| Compound | Case | Method | Remark | Base-10 logarithm of the per-site net rate in s⁻¹ at 150 °C, assuming no competing reactions | Base-10 logarithm of the per-site net rate in s⁻¹ at 250 °C, assuming no competing reactions | Base-10 logarithm of the per-site net rate in s⁻¹ at 350 °C, assuming no competing reactions |
|---|---|---|---|---|---|---|
| a-SiO$_2$ with a surface OH coverage of 4.1 per nm² | reaction [C4H9O3P]H* + Ru(EtCp)2 → [C4H9O3P]Ru(EtCp)* + EtCpH (Ru(EtCp)2 = bis(ethylcyclopentadienyl)ruthenium) at a full inhibitor layer of butylphosphonic acid (bound by BuPO3H2 + OH* → PC4H10O3* + H2O; 3.4 per nm²), in-plane cell area 1.45 nm², pressure of the gas 10 Pa | transition-state theory on ωB97M-V//r2SCAN+rVV10 | not checked against measurements; an upper limit; assumes that the by-product leaves freely; from a constrained structure, not a true saddle; one patch of a glass that a learned potential made; the final products' energy is unknown; the slab has a lower form; with estimated vibrations | -30.1 | -25.0 | -21.5 |
| amorphous Si$_3$N$_4$ with 4.3×10¹⁴ cm⁻² NH$_2$ and 4.3×10¹⁴ cm⁻² NH | reaction [C5H7O2]* + Ru(C6H6)(chd) → [C5H7O2]Ru(C6H6)* + chd (Ru(C6H6)(chd) = (benzene)(1,3-cyclohexadiene)ruthenium) at a full inhibitor layer of acetylacetone (enol) (bound by Hacac + NH2* → C5H7O2* + NH3; 3.4 per nm²), less one molecule per cell,, in-plane cell area 1.16 nm², pressure of the gas 10 Pa | transition-state theory on optB88-vdW//r2SCAN+rVV10 | not checked against measurements; from a constrained structure, not a true saddle; its edge-sharing tetrahedra may be unusually reactive; one patch of a glass that a learned potential made; the slab has a lower form; the true top may be higher; with estimated vibrations | -20.9 | -17.0 | -14.4 |
| clean W(110) surface | reaction MoCp2H2 → C10H11Mo* + H* (by C-H scission; MoCp2H2 = bis(cyclopentadienyl)dihydridomolybdenum) at a full inhibitor layer of acetic acid (bound by AcOH → C2H3O2* + ½ H2; 7.4 per nm²), less one molecule per cell,, in-plane cell area 1.48 nm², pressure of the gas 10 Pa | transition-state theory on optB88-vdW//r2SCAN+rVV10 | not checked against measurements; a higher saddle may lie on the way; a product has no bond to the surface, and might desorb; with estimated vibrations | -33.9 | -27.6 | -23.3 |
| clean Ru(0001) surface | reaction [C4H7O]* + Ru(PhEt)(Et-chd) → [C4H7O]Ru(PhEt)* + Et-chd (Ru(PhEt)(Et-chd) = (1-ethyl-1,4-cyclohexadiene)(ethylbenzene)ruthenium) at a full inhibitor layer of butanal (bound by butanal → C4H7O* + ½ H2; 3.8 per nm²), less one molecule per cell,, in-plane cell area 1.57 nm², pressure of the gas 10 Pa | transition-state theory on rev-vdW-DF2//r2SCAN+rVV10 | not checked against measurements; a spectator ligand has slipped on or left its metal; from a constrained structure, not a true saddle; with estimated vibrations | -12.3 | -10.0 | -8.4 |